{"compound": "SiO2/Ge(001) interface", "system": "Ge atom (bonded to 1 P at 2.40 Å and 3 Ge at 2.45 to 2.48 Å; bonded to the added P; 2.0 Å into the Ge from the interface) at a Ge dangling bond (backed by two Ge and one O) with P in place of the Ge (charge 0; 0.6 Å into the Ge from the interface) in a stack", "method": "r2SCAN ΔSCF on HSE06 geometries", "remark": "atoms' shifts narrowly missed their lab check; one small model of the interface", "core-level Ge 2p binding-energy shift (relative to the same atom without the defect) [eV]": 0.09}
{"compound": "amorphous In-Ga-Zn-O (In:Ga:Zn = 1:1:4)", "system": "O atom (bonded to 1 In, 1 Ga and 1 Zn; 3.11 Å from the defect) at interstitial H (charge -1; as H on metal; nearest metals Zn at 1.6 Å, Zn at 1.7 Å, Ga at 3.0 Å, Ga at 3.1 Å and Zn at 3.6 Å)", "method": "HSE06 on r2SCAN geometries", "remark": "such values missed their lab check; a learned potential made the glass; usually not the lowest form at this charge", "quadrupole coupling C_Q of ¹⁷O [MHz]": 5.91}
{"compound": "aqueous Ge(OH)3-OGe(OH)3 + HF reaction (Ge–O cleavage, GeO2 cluster model)", "system": "4 further explicit waters, etchant at 1 mol/L, associative path", "method": "ωB97M-V/SMD//B3LYP-D4", "remark": "this method missed its lab check", "Gibbs energy barrier at 25 °C (largest rise from the reactants or any minimum reached first, even off the path) [kJ/mol]": 35.7, "log10 of the Eyring rate per bond in s⁻¹ (25 °C, 1 mol/L of etchant)": 6.5, "log10 of the second-order Eyring rate constant per bond in L mol⁻¹ s⁻¹ (25 °C, dilute limit)": 6.8}
{"compound": "reaction of aqueous HF2⁻ with Sn(OH)3–OGa(OH)2(H2O) breaking the Sn–O bond (cluster model of an oxide of In, Ga, Zn or Sn, e.g. IGZO or ITO)", "system": "3 further explicit waters, etchant at 1 mol/L, a path on which the metal first binds the new group", "method": "r2SCAN-D4/SMD//B3LYP-D4", "remark": "this method missed its lab check; the change with temperature is unreliable; the metal has fewer neighbors than in many solids, so may react far more easily than its film; the metal may hold too few waters; ωB97M-V's barriers on metals are below measured ones; forms with a further bridge, which can be much lower, were left out", "log10 of the Eyring rate per bond in s⁻¹ (80 °C, 1 mol/L of etchant)": 7.1}
{"compound": "ZrO2:(Sc,W) in the polar Pca2₁ phase, on 12.5% and 6.25% of cation sites respectively", "system": "stress-free, one quasi-random Zr26Sc4W2O64 cell", "method": "HSE06 on r2SCAN+rVV10 geometries", "remark": "not checked against measurements", "calculated band gap (counting any defect levels) [eV]": 3.77}
{"compound": "aqueous H2O2/F⁻ oxidation of the Si-Ge bond in a SiH3-GeH3 cluster representing SiGe", "system": "3 further explicit waters, etchant at 1 mol/L, its parts already together, multistep oxidation", "method": "LC-ωPBE-D3(BJ)/SMD//B3LYP-D4", "remark": "this method missed its lab check; ωB97M-V's barriers for Ge and SiGe are far above those from measured etch rates", "Gibbs energy barrier at 25 °C (largest rise from the reactants or any minimum reached first) [kJ/mol]": 126.4, "log10 of the Eyring rate per bond in s⁻¹ (25 °C, 1 mol/L of preassociated etchant)": -9.4}
{"compound": "monoclinic HfO2", "system": "Ta–Lu defect pair (Ta_{Hf}–Lu_{Hf}), in its lowest form at each charge", "method": "DD-r2SCAN", "remark": "the supercell may bias an open shell's anisotropy; not checked against measurements", "slope of the formation energy with tensile biaxial strain in the (001) plane (charge +1, Fermi level at the valence band top) [meV/%]": -31, "slope of the formation energy with tensile strain under uniaxial stress along [100] (charge +1, Fermi level at the valence band top) [meV/%]": 5}
{"compound": "beta-Ga2O3", "system": "Zr–Zn defect pair (Zr_{Ga}–Zn_{Ga}), charge +1, spin 1/2, on the Ga site with 4 O at a mean 1.84 Å and the Ga site with 6 O at a mean 2.00 Å, about C1 symmetry, nucleus: Ga with 6 O at 1.92 to 2.06 Å, 2.02 Å from the atom with the most spin", "method": "PBEsol on HSE06 geometries", "net spin on the atom (in its Voronoi cell) [electrons]": -0.004}
{"compound": "Ru", "space_group": "P63/mmc", "system": "pair of substitutional Ti and S atoms on the Ru sublattice, 96-site supercell", "method": "DFT (r2SCAN)", "remark": "this method missed its lab check on indium's pairs in Cu and Ag", "binding energy (of the most stable configuration found, positive if they attract) [eV]": 0.343}
{"compound": "amorphous indium gallium oxide with an atomic In:Ga ratio of 2:1", "system": "In atom (bonded to 6 O at 2.02 to 2.27 Å), defect-free, quenched sample 6", "method": "r2SCAN with semicore states", "remark": "such values missed their lab check, which had only other elements; a learned potential made the glass", "quadrupole coupling C_Q of ¹¹⁵In [MHz]": -219}
{"compound": "otherwise saturated H/Si(110) surface", "system": "reaction BH2* + H* → BH* + H2(g) (elimination from an adsorbed fragment; the group's H leaves with the other site's H) at two bonded surface atoms (Ge-BH2 and Ge-H), 1.25 nm² cell", "method": "HSE06-D3(BJ)//r2SCAN+rVV10", "remark": "not checked against measurements", "reaction energy (to the separated products) [eV]": 1.71}
{"compound": "SiO2/Si(001) interface", "system": "O atom (bonded to 2 Si at 1.61 to 1.63 Å with an angle of 147°; 3.1 Å from the defect's centre; 1.0 Å into the Si from the interface) at a Si dangling bond (backed by three Si, a model of the Pb1 centre) with B in place of the Si (charge 0; 1.1 Å into the Si from the interface) in a stack", "method": "r2SCAN ΔSCF on HSE06 geometries", "remark": "atoms' shifts narrowly missed their lab check; one small model of the interface; includes this model's interface dipole", "core-level O 1s binding-energy shift (relative to the mean line inside the amorphous SiO2 without the defect) [eV]": -1.64}
{"compound": "clean (100) surface of silicon with buckled dimers in a p(2×2) arrangement", "system": "one impact of a neutral 50 eV Ne atom, incident along the normal, on a line that passes 1.79 Å from Si at the top and 0.84 Å from Si 1.4 Å below the top, slab at 0 K, depths below the host's highest atom, negative above it", "method": "r2SCAN molecular dynamics", "remark": "one trajectory, not a mean", "kinetic energy of the projectile (at 17.9 fs) [eV]": 32.39, "kinetic energy of the projectile (at 19.4 fs) [eV]": 30.32, "kinetic energy of the projectile (at 47.3 fs) [eV]": 15.64, "kinetic energy of the projectile (at 101.3 fs) [eV]": 0.89, "kinetic energy of the projectile (at 299.3 fs) [eV]": 0.25, "kinetic energy of the projectile (at 542.3 fs) [eV]": 0.06}
{"compound": "Co", "space_group": "P63/mmc", "system": "cleavage through a sheet of Bi on Co sites in the (0001) plane, 4.78 Bi per nm² or 1 per 4 primitive cells of the plane, neutral cell, cut between atomic planes 1.98 Å apart", "method": "DFT-PBEsol", "rigid separation energy (at a rigid opening of 0.25 Å) [J/m²]": 0.320, "rigid separation energy (at a rigid opening of 0.45 Å) [J/m²]": 0.812, "rigid separation energy (at a rigid opening of 0.51 Å) [J/m²]": 0.971, "rigid separation energy (at a rigid opening of 0.65 Å) [J/m²]": 1.338, "rigid separation energy (at a rigid opening of 0.9 Å) [J/m²]": 1.930, "rigid separation energy (at a rigid opening of 1.4 Å) [J/m²]": 2.780}
{"compound": "isolated Co adatom on Mo(110) with 25% Ir in the top layer", "method": "DFT-PBEsol", "remark": "not checked against measurements; the added element's arrangement is assumed", "hopping diffusion barrier in the easiest direction [eV]": 0.679}
{"compound": "rhombohedral BaTiO3", "space_group": "R3m", "system": "Mo on Ti's site", "method": "DFT (r2SCAN)", "remark": "the spin is unsure", "local moment on the Mo atom (charge -1, in its PAW sphere) [μB]": 2.03}
{"compound": "hafnon (HfSiO4)", "system": "Y–Al defect pair (Y_{Hf}–Al_{Si}), charge -1, spin 1/2, about Cs symmetry, nucleus: Al with 4 O at 1.70 to 1.79 Å, part of the defect, 1.79 Å from the atom with the most spin", "method": "DD-PBE0 on HSE06 geometries", "net spin on the atom (in its Voronoi cell) [electrons]": -0.004}
{"compound": "O vacancy near the interface of HfO2/SiO2 on Si(001) (model 2)", "system": "1.0 Å into the amorphous SiO2 from interface 3, the second interface of SiO2 with HfO2, at a site bonded to 2 Si", "method": "hybrid DFT (HSE06)", "remark": "one site in one model; a metastable level; not converged with the cell's size; this method missed its lab check", "transition level above valence band of Si (+2/+1) [eV]": 0.33, "transition level below conduction band of Si (+2/+1) [eV]": 0.80, "transition level above valence band of amorphous HfO2 (+2/+1) [eV]": 3.07, "transition level below conduction band of amorphous HfO2 (+2/+1) [eV]": 2.48, "transition level above valence band of amorphous SiO2 (+2/+1) [eV]": 3.93, "transition level below conduction band of amorphous SiO2 (+2/+1) [eV]": 3.54}
{"compound": "bimolecular oxidative-addition reaction between IrCl(CO)3(g) and HI(g) producing IrHClI(CO)3(g)", "method": "ωB97X-D3(BJ)", "Hirshfeld charge on the Ir in the first reactant [e]": 0.00, "I-H distance (reacting bond in the second reactant) [Å]": 1.61, "I-H Mayer bond order (reacting bond in the second reactant)": 0.99, "Hirshfeld charge on the I in the second reactant [e]": -0.06}
{"compound": "hydroxylated bixbyite In2O3(111), with 3.4 bridging OH per nm²", "system": "reaction O-H* + GaCl3 → O-GaCl2* + HCl (first ligand exchange), 1.78 nm² cell", "method": "HSE06-D3(BJ)//r2SCAN+rVV10", "remark": "not checked against measurements; other bonds change too", "reaction energy (from the separated reactants to the separated products) [eV]": -1.27, "reaction energy (from the separated reactants to the adsorbed products, before desorption) [eV]": -1.47, "desorption energy of the gaseous product [eV]": 0.20}
{"compound": "single Ar atom interacting with a perfect free-standing monolayer of 1H-WSe2", "method": "HSE06-D3(BJ) on r2SCAN+rVV10 geometries", "remark": "r2SCAN+rVV10 missed its lab check on the few such cases measured; bonds of the sheet break open; new bonds form within the sheet; assumes that the spin changes freely; partly strain, at r2SCAN+rVV10's lattice constant", "barrier to pass through the sheet from its physisorption well [eV]": 9.96, "barrier from its well within the opening to the highest point of its way through [eV]": 0.013}
{"compound": "Cu adatom on free-standing h-BN monolayer containing a four-atom nanopore (one N and its three nearest neighbours) with one H attached to each of its 6 rim atoms", "system": "at the transition state for passing through", "method": "r2SCAN+rVV10", "shortest Cu-H distance [Å]": 2.05}
{"compound": "amorphous gallium zinc oxide with an atomic Ga:Zn ratio of 1:5", "system": "O atom (bonded to 1 Ga and 3 Zn; 3.69 Å from the defect) at an O vacancy holding two H (charge +2; as one H on metal and a hydroxyl; the missing O was bonded to 1 Ga and 3 Zn; nearest metals Ga at 1.7 Å, Zn at 2.1 Å, Zn at 2.1 Å, Zn at 2.3 Å and Zn at 3.4 Å)", "method": "DFT (r2SCAN)", "remark": "not checked against measurements; a learned potential made the glass; without the cell's charged background, about 0.2 eV higher per unit of positive charge; with the core hole its sign may differ", "initial-state O 1s binding-energy shift (relative to its element's mean in the defect-free film) [eV]": -0.05, "initial-state O 1s binding-energy shift (relative to the same atom without the defect) [eV]": -0.10}
{"compound": "nickel silicide Ni2Si", "space_group": "Pnma", "system": "Sc diffusing by the vacancy mechanism, on Ni's site, paired with a vacancy of Ni, axes b < a < c", "method": "optB86b-vdW on r2SCAN geometries", "remark": "the same calculation in r2SCAN missed its lab check", "activation energy of diffusion at a fixed vacancy concentration [eV]": 1.50}
{"compound": "bare TiN(100) surface", "system": "N atom (in C4H13N2Si; bonded to 2 C and Si, and to Ti of the surface) of the adsorbed product of the step SiH(NMe2)3 → SiH(NMe2)2* + NMe2*, coverage 0.86 per nm²", "method": "PBEsol ΔSCF on r2SCAN+rVV10 geometries", "remark": "not checked against measurements; the program warned about the relaxation's electronic state; the product may have lower forms; the hole is probably overscreened in this small cell", "core-level N 1s binding-energy shift (relative to N bonded to 2 C and Si in gaseous SiH(NMe2)3, after adding the adsorbate-free surface's work function) [eV]": -1.67}
{"compound": "alpha-Al2O3", "space_group": "R-3c", "system": "Cl on O's site next to Ge on Al's site, charge -2, atom: Cl with 3 Al at 2.11 to 2.22 Å, 1 Ge at 2.65 Å and 3 O at 2.71 to 2.73 Å, part of the defect", "method": "HSE06 ΔSCF on r2SCAN geometries", "remark": "such values missed their lab check, which had only other elements", "core-level Cl 2p binding-energy shift (relative to Cl on O's site at charge +1) [eV]": -2.18}
{"compound": "amorphous In-Zn oxide (In:Zn = 1:2)", "system": "In atom (bonded to 6 O; 3.95 Å from the defect) at an O vacancy (charge +2; the missing O was bonded to 2 In and 2 Zn; nearest metals In at 2.2 Å, Zn at 2.2 Å, In at 2.3 Å, Zn at 2.8 Å and Zn at 3.4 Å)", "method": "HSE06 on r2SCAN geometries", "remark": "such values missed their lab check, which had only other elements; a learned potential made the glass", "quadrupole coupling C_Q of ¹¹⁵In [MHz]": 357}
{"compound": "clean (111) surface of copper", "system": "one impact of a neutral 5 eV F atom, incident along the normal, aimed at a point 0.1 Å from the highest Cu atom, on a line that passes 0.10 Å from Cu at the top and 1.36 Å from Cu 2.1 Å below the top, slab at 0 K", "method": "r2SCAN molecular dynamics", "remark": "not checked against measurements; the total energy wasn't well conserved; one trajectory, not a mean", "lateral kinetic energy of the reflected F (as it comes clear) [eV]": 0.23}
{"compound": "luzonite AlGa3As4", "space_group": "P-43m", "system": "B substitutional on Ga (B_{Ga}), an ordered alloy", "method": "r2SCAN with HSE06 band edges", "only stable charge [e]": 0.00}
{"compound": "α-quartz SiO2", "space_group": "P3221", "system": "vacancy–Zr defect pair (V_{O}–Zr_{Si}), in its lowest form at each charge", "method": "DFT (r2SCAN)", "remark": "not checked against measurements", "transition level above valence band (0/-1) [eV]": 5.84, "pressure coefficient of the transition level's height above the valence band (0/-1) [meV/GPa]": 16, "pressure coefficient of the transition level's depth below the conduction band (0/-1) [meV/GPa]": 77}
{"compound": "2H-MoS2", "space_group": "P63/mmc", "system": "O on S's site next to W on Mo's site, 2H polytype, at the measured lattice, charge 0", "method": "DFT (r2SCAN)", "remark": "such values missed their lab check, which had only other elements", "initial-state S 2p binding-energy shift from the perfect crystal (mean over 2 atoms 3.9 Å from the defect's centre) [eV]": 0.06, "initial-state Mo 3d binding-energy shift from the perfect crystal (one atom 4.0 Å from the defect's centre) [eV]": 0.00, "initial-state S 2p binding-energy shift from the perfect crystal (mean over 2 atoms 4.0 Å from the defect's centre) [eV]": -0.03, "initial-state S 2p binding-energy shift from the perfect crystal (mean over 2 atoms 4.5 Å from the defect's centre) [eV]": 0.05}
{"compound": "near-interfacial V_O defect with one F atom added, a-ZrO2 on a-Al2O3", "system": "0.1 Å into the amorphous Al2O3 from interface 1", "method": "DFT (r2SCAN)", "remark": "one site in one model; includes a wider rearrangement of the stack; a lower structure may be missing; not checked against measurements", "binding energy (positive if bound) relative to a free F atom (charge +2 before and after) [eV]": 3.32, "binding energy (positive if bound) relative to a free F atom (Fermi level at the VBM of amorphous ZrO2) [eV]": 3.42, "binding energy (positive if bound) relative to a free F atom (Fermi level at mid-gap of amorphous ZrO2) [eV]": 5.42}